Calculated properties

| crystal | space group | system | functional | remark | result |
|---|---|---|---|---|---|
| 4Hc-TaSe2 | P63mc | Cd substituting for Ta (site 1 of 2), 1 in 12 | rVV10 | - | energy of substitution 2.7 eV |
| tetragonal AlGa₄Ir | No. 140 | Ag_Ir, 25% Ag doping | DFT-r2SCAN | doubtful: the k-mesh, or the interpolation on it, may be too coarse | a-axis length 6.405 angstrom; unit-cell parameter c 9.847 angstrom |
| Be2Si2P3As | C2 | Ge substituting for Si, 1 in 16 | DFT-HSE06 | - | theoretical max. energy gap near EF 1.641 eV; theoretical E_gap (HOMO-LUMO) 1.641 eV |
| tetragonal PtCeSi | No. 109 | As_Si, 25% As doping | DFT-PBEsol | - | a-axis length 4.075 angstrom; unit-cell parameter c 14.74 angstrom; average distance from the impurity site to the 3 nearest atoms 2.491 angstrom; volume change per atom 0.890 % |
| Mo2Mn2CrFe | C2/m | - | PET-OMat-S (machine-learned potential) | - | cell volume per atom 12 Å^3/atom |
| tetragonal ordered MgIn₀.₇₅Ga₀.₂₅(110) surface | No. 123 | 6.8-Å-thick slab | DFT (LDA) | doubtful: it includes the strain energy of another functional's geometry | surface energy σ 0.7 J m-2 |
| triclinic CoEu₂S₂Te₂O₁₄ | No. 2 | - | DFT-r2SCAN | doubtful | theoretical max. energy gap near EF 1.200 eV |
| tetragonal Au₃V(101) surface | No. 129 | 9.1-Å-thick slab | r2SCAN-L | - | vacuum work function 4.7 eV |
| tetragonal RuTaO₄(110) surface | No. 109 | 4.8-Å-thick slab | DFT-r2SCAN | - | net magnetic moment μ 0.2 μB per atom |
| Ba2SrSb2 | P-3m1 | - | DFT-r2SCAN | - | formation enthalpy -1.2 eV per atom |
| Co4AgAl5 | P4/mmm | - | PET-OMat-S (machine-learned potential) | - | elastic constant C44 87.78 GPa; Hill-averaged Poisson ratio 0.272; vL (polycrystal) 6.250 km s⁻¹; transverse sound velocity vt of the polycrystalline aggregate 3.496 km s⁻¹; Debye temperature derived from elastic moduli 498.0 K |
| monoclinic Sn₃O₄ | No. 14 | Se_Sn (6-fold site), site fraction 1/12 | rVV10 | - | energy of substitution 4.2 eV |